Computed values

Calculations on Br adlayer on the Mo(321) surface (1.11 nm² cell) with rev-vdW-DF2 (remark: a forced packing, past saturation) yield a mean formation energy per adsorbate (12.6 per nm², against Br2(g)) of -1.61 eV. Calculations on SiBr<sub>2</sub>N(CH<sub>3</sub>)<sub>2</sub> on Si-terminated TaSi<sub>2</sub>(10-12) with rev-vdW-DF2 yield a net Bader charge on the adsorbate of -0.59 e, a work function change on adsorption (one adsorbate per 1.53 nm²) of -0.25 eV and a highest harmonic wavenumber of the adsorbate of 3055 cm-1. Calculations on the aqueous reaction H3PO4 + Ga(OH)2(PH2)(H2O) → P(O)(OH)2(OGa(OH)2(H2O)) + PH3 (undissociated molecules at 1 mol/L in pure water, no explicit solvent) with r2SCAN-D4/SMD//B3LYP-D4 (remark: checked against only a few measurements) yield a Gibbs energy of reaction at 25 °C of -54.7 kJ/mol. Calculations on the band of the bend of SiH bonded to three Si (2 modes per cell) at the reacting site before the step SiH2Cl* → SiH* + HCl(g) (at two bonded surface atoms (Ge-SiH2Cl and Ge-H)) on otherwise H-terminated Si(110) (1.3 nm² cell) with r2SCAN+rVV10 yield a harmonic wavenumber (intensity-weighted mean) of 631 cm-1 and a harmonic wavenumber with D in place of H of 471 cm-1. With LAK on r2SCAN geometries, we obtain for an H atom (neighbours In at 2.02 Å (which has 5 O), In at 2.16 Å (5 O), In at 2.32 Å (4 O); nearest O at 2.53 and 2.81 Å) at an O vacancy holding one H (charge 0; as H on metal; the missing O was bonded to 3 In; nearest metals In at 2.0 Å, In at 2.3 Å, In at 2.5 Å, In at 3.0 Å and In at 3.5 Å) in amorphous oxide with a metal composition of In:Ga:Zn = 3:2:1 (remark: a learned potential made the glass; it may ionize in a larger cell; this form is never the stable one in HSE06) a net s spin on the atom (in its PAW sphere) of 0.023 electrons. Calculations on the aqueous cleavage of the Ge-H bond of Ge(SiH3)2(OH)-H (a cluster model of SiGe) by water (3 further explicit waters, in pure water, direct path with no adduct) with ωB97M-V/SMD//B3LYP-D4 (remark: this method missed its lab check) yield an electronic energy of the reactant complex relative to the separated reactants of -31.5 kJ/mol, an electronic energy of the transition state relative to the separated reactants (Ge-O forms, Ge-H breaks and 2 H transfers) of 132.4 kJ/mol and an electronic energy of the product complex relative to the separated reactants of -21.1 kJ/mol. With binary-encounter-Bethe (BEB) theory on Hartree-Fock orbitals with an ωB97M-V threshold, we obtain for gaseous CFBrI (name: bromofluoroiodomethyl radical) (remark: not checked against measurements) a total electron-impact ionization cross section at 10 eV of 0.169 Å², a total electron-impact ionization cross section at 12 eV of 0.736 Å², a total electron-impact ionization cross section at 15 eV of 2.38 Å², a total electron-impact ionization cross section at 20 eV of 4.89 Å², a total electron-impact ionization cross section at 30 eV of 8.17 Å² and a total electron-impact ionization cross section at 50 eV of 10.6 Å². With RPBE//rev-vdW-DF2, we obtain for the reaction Ru(cymene)(tmm)* + O* → Ru(tmm)* + cyclo[C(CH(CH3)2)CH(O)CHC(CH3)CHCH]* on Ru(0001) (cymene: p-cymene, tmm: trimethylenemethane) (remark: this method puts whole depositions too far uphill) a reaction energy (each species adsorbed separately) of -0.69 eV. With HSE06 on r2SCAN geometries, we obtain for an O atom (bonded to 3 Ga; 2.59 Å from the defect) at an O vacancy holding two H (charge +2; as one H on metal and a hydroxyl; the missing O was bonded to 2 Ga and 1 Zn; nearest metals Ga at 1.9 Å, Ga at 2.0 Å, Zn at 2.9 Å, Ga at 3.3 Å and Ga at 3.3 Å) in amorphous In-Ga-Zn oxide (In:Ga:Zn = 1:3:2) (remark: such values missed their lab check; a learned potential made the glass) a quadrupole coupling C_Q of ¹⁷O of 5.21 MHz. With r2SCAN meta-GGA, we obtain for an O vacancy with added Se near the interface of amorphous Al2O3 on amorphous InGaZnO4 (0.6 Å into the amorphous Al2O3 from interface 1) (remark: one site in one model; includes a wider rearrangement of the stack; the same calculation in HSE06 missed its lab check) a transition level above valence band of amorphous InGaZnO4 (+2/0) of 1.35 eV. Calculations on W on the Ga site in Al<sub>7</sub>GaN<sub>8</sub> (space group #8) (an ordered alloy) with DD-RSH-CAM yield a distance from the W atom to its nearest neighbour, N (charge +3) of 1.86 Å, a displacement of the W atom from the lattice site (charge +3) of 0.04 Å, a distance from the W atom to its nearest neighbour, N (charge +2) of 1.90 Å, a displacement of the W atom from the lattice site (charge +2) of 0.10 Å, a distance from the W atom to its nearest neighbour, N (charge +1) of 1.96 Å and a displacement of the W atom from the lattice site (charge +1) of 0.16 Å. Calculations on acetic acid adsorbed on hydroxylated m-ZrO<sub>2</sub>(-111) with 4.5 bridging OH/nm² (1.33 nm² cell, gas at 10 Pa) with transition-state theory on ωB97M-V//r2SCAN+rVV10 (remark: not checked against measurements; includes a rearrangement of the surface) yield a log10 of the equilibrium fractional coverage by the intact molecule, ignoring reactions (250 °C) of 0.0. Calculations on the complex formed by a N-site vacancy and Ti on the Si site in β-Si<sub>3</sub>N<sub>4</sub> (charge 0, spin 1/2, on the N site with 3 Si at a mean 1.73 Å, about Cs symmetry, nucleus: Si with 4 N at 1.71 to 1.74 Å, 3.17 Å from the atom with the most spin, mean of 2 alike) with DD-PBE0 on HSE06 geometries (remark: the isotropic part lacks core polarization) yield an isotropic ²⁹Si hyperfine coupling a of -8.02 MHz and an axial ²⁹Si hyperfine coupling b (A∥ = a + 2b) of -0.43 MHz. With LC-ωPBE-D3(BJ)/SMD//B3LYP-D4 with no outer waters, we obtain for the aqueous equilibrium [Fe(NH3)3(H2O)3]²⁺ + NH3 ⇌ [Fe(NH3)4(H2O)2]²⁺ + H2O (remark: the same calculation in ωB97M-V/SMD missed its lab check; the method's mean absolute error on like measurements is 8.8 log units; a species may have a lower form) a log10 of the binding constant at 25 °C of 3.7. With RPBE//rev-vdW-DF2, we obtain for the reaction Al(CH3CH(CH2)CH3)2(Me-amd)* → Al(CH3CH(CH2)CH3)(Me-amd)* + CH3CH(CH2)CH3* on Al-terminated RuAl(100) (Me-amd: N,N'-dimethylacetamidinate) an energy of the transition state relative to the gas-phase reactant of 0.72 eV. With rev-vdW-DF2, we obtain for Rh(C2H4)Cl2 adsorbed on Rh(111) a net Bader charge on the adsorbate of -0.38 e, a work function change on adsorption (one adsorbate per 1.01 nm²) of -0.51 eV and a highest harmonic wavenumber of the adsorbate of 3122 cm-1. With r2SCAN-D4//ωB97X-D3(BJ), we obtain for the gas-phase dissociation HfCp(OH) → Hf(OH) + Cp (remark: not checked against measurements) a bond dissociation energy at 0 K of 4.34 eV. With HSE06 hybrid DFT, we obtain for w-Al<sub>0.67</sub>Sc<sub>0.33</sub>N:(Ti,C) with Ti substituting 8.33% of cations and C substituting 8.33% of anions (stress-free, one quasi-random Al28Sc16Ti4C4N44 cell) a longitudinal sound speed along c at open circuit of 8.45 km/s. With harmonic transition-state theory on r2SCAN+rVV10//rev-vdW-DF2, we obtain for the reaction of adsorbed NH<sub>3</sub> with adsorbed O to form adsorbed NH<sub>2</sub> and OH on the N-terminated (10-11) surface of ε-TaN (remark: the same calculation in rev-vdW-DF2 missed its lab check on barriers) a log10 of the forward rate constant in s⁻¹ (200 °C, per site at unit coverages) of 3.9, a log10 of the forward rate constant in s⁻¹ (300 °C, per site at unit coverages) of 5.3, a log10 of the forward rate constant in s⁻¹ (400 °C, per site at unit coverages) of 6.3 and a log10 of the backward rate constant in s⁻¹ (300 °C, per site at unit coverages) of 4.5. Calculations on an O atom (bonded to 2 Ga and 1 Zn at 1.80 to 2.00 Å) in amorphous InGaZnO4 (defect-free, quenched sample 4) with r2SCAN meta-GGA (remark: such values missed their lab check; a learned potential made the glass) yield a quadrupole coupling C_Q of ¹⁷O of 5.75 MHz and a field-gradient asymmetry η of 0.26. With LC-ωPBE-D3(BJ)/SMD//B3LYP-D4, we obtain for Si–O bond cleavage in Si(OH)<sub>2</sub>F-OSiH<sub>3</sub> (a cluster model of SiO<sub>2</sub>) by aqueous F⁻ in the presence of NH<sub>4</sub>⁺ (3 further explicit waters, etchant at 1 mol/L, its parts already together, associative path) (remark: this method missed its lab check) a Gibbs energy barrier at 25 °C (largest rise from the reactants or any minimum reached first) of 71.9 kJ/mol and a log10 of the Eyring rate per bond in s⁻¹ (25 °C, 1 mol/L of preassociated etchant) of 0.2. Calculations on the reaction O-Mg(C5H5)* + NH3 → O-Mg(NH2)* + CpH (co-reactant's ligand exchange; following O-H* + MgCp2 → O-Mg(C5H5)* + CpH; the grafted Mg is bonded to one O and one OH of the surface) on α-cristobalite SiO<sub>2</sub>(101) with single silanols (one OH per surface Si) at 4.9 per nm² (1.63 nm² cell) with RPBE//r2SCAN+rVV10 (remark: not checked against measurements; other bonds change too) yield a reaction energy (from the separated reactants to the separated products) of -0.78 eV, a reaction energy (from the separated reactants to the adsorbed products, before desorption) of -0.73 eV and a desorption energy of the gaseous product of -0.05 eV. With PBEsol + Boltzmann transport with a constant relaxation time, we obtain for A15 SnTa<sub>3</sub> (r2SCAN structure) (remark: the same calculation in r2SCAN missed its lab check on Hall coefficients for a constant mean free path) an ordinary weak-field Hall coefficient at 295 K (negative if electron-like) of 4.27 ×10⁻¹⁰ m³/C. Calculations on a C atom (bonded to H and 2 C; one of 3 alike) of intact adsorbed pyridine on p(2×2) asymmetric-dimer reconstruction of clean Ge(100) (coverage 0.78 per nm²) with r2SCAN+rVV10 yield a bond length C-H of 1.08 Å, a shortest bond length C-C of 1.38 Å, a longest bond length C-C of 1.39 Å and a height above the adsorbate-free surface's top heavy atom of 3.3 Å. With r2SCAN with semicore states, we obtain for an In atom (bonded to 6 O at 2.11 to 2.46 Å) in amorphous In-Ga-Zn oxide (In:Ga:Zn = 2:1:3) (defect-free, quenched sample 1) (remark: such values missed their lab check, which had only other elements; a learned potential made the glass) a quadrupole coupling C_Q of ¹¹⁵In of -147 MHz. With transition-state theory on r2SCAN+rVV10, we obtain for the reaction [S]* + Mo(NtBu)2(NMe2)2 → NMe2* + [S]Mo(NtBu)2(NMe2)* (Mo(NtBu)2(NMe2)2 = bis(tert-butylimido)bis(dimethylamido)molybdenum) at a full inhibitor layer of butanethiol (bound by BuSH → C4H9* + S* + ½ H2; 2.7 per nm²) on bare W(110) (1.48 nm² cell, gas at 10 Pa) (remark: not checked against measurements; an unconfirmed saddle; the product can fall back, so it assumes a further step that takes 1 s; the separated products may be too high; with estimated vibrations) a log10 of the net rate per site in s⁻¹, ignoring competing reactions (150 °C) of -25.1, a log10 of the net rate per site in s⁻¹, ignoring competing reactions (250 °C) of -24.1 and a log10 of the net rate per site in s⁻¹, ignoring competing reactions (350 °C) of -23.4. Calculations on the second transition state in the aqueous cleavage of the Si-F bond of Si(OH)2F-F by water (helped by HF) (3 further explicit waters, etchant at 1 mol/L, associative path; at this point: Si-F breaks and 4 H transfers) with ωB97M-V/SMD//B3LYP-D4 yield a Si-F Wiberg bond order (bond to the leaving group) of 0.21, an intrinsic atomic orbital charge on the central Si of 1.96 e and an intrinsic atomic orbital charge on the leaving F of -0.61 e. With rev-vdW-DF2, we obtain for PF<sub>3</sub> on Ir(111) a shortest bond from adsorbate P to surface Ir of 2.16 Å and a F-P bond length within the adsorbate of 1.57 Å. With transition-state theory on r2SCAN+rVV10, we obtain for the reaction [C6H6N]* + MoCl5 → Cl* + [C6H6N]MoCl4 at a full inhibitor layer of aniline (bound by aniline + OH* → C6H6N* + H2O; 4.2 per nm²), less one molecule per cell, on Cu2O(100) with 5.6 bridging OH per nm² (a model of copper's native oxide) (1.43 nm² cell, gas at 10 Pa) (remark: not checked against measurements; a structure isn't fully relaxed; from a constrained structure, not a true saddle; the adsorbed precursor is ionized, so this holds only at about one per cell; with estimated vibrations) a log10 of the net rate per site in s⁻¹, ignoring competing reactions (250 °C) of -3.7, a log10 of the net rate per site in s⁻¹, ignoring competing reactions (400 °C) of -0.2 and a log10 of the net rate per site in s⁻¹, ignoring competing reactions (550 °C) of 1.1. Calculations on the aqueous conversion of [Pb(C3H4N2)(OH)(H2O)2]⁺ (distorted seesaw, singlet, ligand bound by 1 ring N, protonated at ring N) to [Pb(C3H4N2)(OH)]⁺ (bent, singlet, ligand bound by 1 ring N, protonated at ring N) (balanced by liquid water; ligand, in any protonation state: pyrazole) with LC-ωPBE-D3(BJ)/SMD//B3LYP-D4 with no outer waters (remark: not checked against measurements) yield a standard Gibbs energy change at 25 °C of 3.0 kJ/mol. Calculations on the reaction RuO4 → RuO3* + O* at a full inhibitor layer of pyridine (bound by pyridine → C5H4N* + ½ H2; 4.5 per nm²), less one molecule per cell, on bare TiN(100) (1.78 nm² cell) with optB88-vdW//r2SCAN+rVV10 (remark: not checked against measurements; its electronic state is in doubt) yield a transition-state energy (relative to the separated reactants) of -4.67 eV, an activation barrier (from the adsorbed state) of 0.36 eV, a shift of the transition-state energy by the inhibitor (inhibited less uninhibited surface, each at its best site) of 1.39 eV and a reaction energy (from the separated reactants to the adsorbed products) of -4.94 eV. Calculations on C on O's site in monoclinic HfO2 (space group P21/c) (on the O site with 3 Hf neighbours at a mean 2.08 Å, net spin 1 μB at charge +5 and 0 μB at charge +4) with DD-r2SCAN (remark: it has rearranged away from the named sites; one charge is never the lowest (negative U); the host also self-traps holes; such values missed their lab check) yield a vertical photoionization energy (hole release from charge +5) of 4.96 eV.